Calculated properties

1. Ba3NiTe4 (space group P-6m2): DFT-r2SCAN maximum local moment m_max 1.00 μ_B, net magnetization 0.00 T, magnetic energy difference ΔE = E_other − E_FM (lowest-energy other order) -17 meV per magnetic atom
2. La6Gd2O11 (space group Pm): DFT-HSE06 theoretical min. direct gap 1.55 eV
3. Cu2GaRh3O7 (space group P21/m), spin-unpolarized: r2SCAN+U volume 11.7 Å3/atom
4. PbGe2O6 (space group P321), (10-11) surface: DFT-r2SCAN surface energy 1.28 J/m2
5. Bi2ZrO6 (space group P312): G0W0@r2SCAN (with r2SCAN's spin-orbit coupling added) theoretical lowest direct energy gap at the G0W0 level including spin–orbit interaction 2.26 eV, theoretical difference between the direct and fundamental band gaps (G0W0+SOC) 0.28 eV
6. CaPtAl2 (space group Cmcm): the RPA on formation and cohesion (on r2SCAN's orbitals) compound formation energy from RPA total energies -0.86 eV per atom, cohesive energy in the random-phase approximation 4.26 eV per atom
7. YMoAlC (space group C2/c): DFT-r2SCAN magnetization M 0.00 μB per atom
8. In2AlN2 (space group Cmc21): DFT-r2SCAN magnetization M 0.00 μB per atom
9. NaBaWMoO6 (space group F-43m): r2SCAN+U enthalpy of formation -2.46 eV per atom
10. AuNbSe4 (space group C2/m): r2SCAN+rVV10 magnetization M 0.00 μB per atom
11. Cu6Sn (space group C2/m): DFT-r2SCAN volume 13.4 Å3/atom
12. Mn4CuGe (space group P4/mmm): DFT-r2SCAN volume 14.1 Å3/atom